Calculated properties

- InGaZnO4 (R3m) with Sn on 4% of the Zn sites (4.9×10²⁰ cm⁻³), crystal with Ga and Zn in separate layers, periodic array of neutral dopants, at the undoped r2SCAN lattice, no spin-orbit coupling: LAK on r2SCAN geometries (remark: not checked against measurements) Fermi-surface spectral weight of the unfolded band 65 %, fraction of the band's weight on tin at the Fermi surface 7.8 %, site-projected band weight at the Fermi surface (replaced atom, before doping) 0.3 %
- MgZnO2 (Pmc21) with 6.25% of the Mg sites occupied by Sb (1.3×10²¹ cm⁻³), ordered alloy host, neutral dopants in a periodic supercell, lattice fixed at undoped r2SCAN values, Cs site, without spin-orbit coupling: HSE06 on r2SCAN geometries (remark: not checked against measurements; another form is close in energy, and other methods may prefer it) Fermi-surface spectral weight of the unfolded band 65 %, fraction of the band's weight on antimony at the Fermi surface 16 %, site-projected band weight at the Fermi surface (replaced atom, before doping) 0.6 %
- Zn-doped BAs (F-43m, 6.25% of B sites substituted, 2.3×10²¹ cm⁻³), periodic charge-neutral doping, pristine r2SCAN lattice constants, SOC not included: TASK on r2SCAN geometries (remark: not checked against measurements) Fermi-surface spectral weight of the unfolded band 66 %, fraction of the band's weight on zinc at the Fermi surface 9.2 %, site-projected band weight at the Fermi surface (replaced atom, before doping) 2.6 %
- InGaZnO4:Ta (R3m) at a doping concentration of 4.9×10²⁰ cm⁻³ (4% of In replaced), non-SOC calculation, crystal with distinct Ga and Zn layers, ordered array of charge-neutral dopants, undoped lattice constants from r2SCAN: TASK on r2SCAN geometries (remark: not checked against measurements) Fermi-surface spectral weight of the unfolded band 70 %, fraction of the band's weight on tantalum at the Fermi surface 19 %, site-projected band weight at the Fermi surface (replaced atom, before doping) 1.1 %
- InAs:Sn (F-43m, N_Sn = 5.6×10²⁰ cm⁻³, 3.12% of As sites), periodically repeated neutral impurity, at the pure host's r2SCAN+rVV10 lattice constants, SOC not included: TASK on r2SCAN geometries (remark: not checked against measurements) Fermi-surface spectral weight of the unfolded band 62 %, fraction of the band's weight on tin at the Fermi surface 16 %, site-projected band weight at the Fermi surface (replaced atom, before doping) 2.3 %
- crystalline AlAs (F-43m) containing 6.25 Ge_As impurities per hundred As sites (1.4×10²¹ cm⁻³), periodic dopants in charge state q = 0, undoped lattice parameters from r2SCAN, w/o SOC: HSE06 on r2SCAN geometries (remark: not checked against measurements) Fermi-surface spectral weight of the unfolded band 63 %, fraction of the band's weight on germanium at the Fermi surface 20 %, site-projected band weight at the Fermi surface (replaced atom, before doping) 5.1 %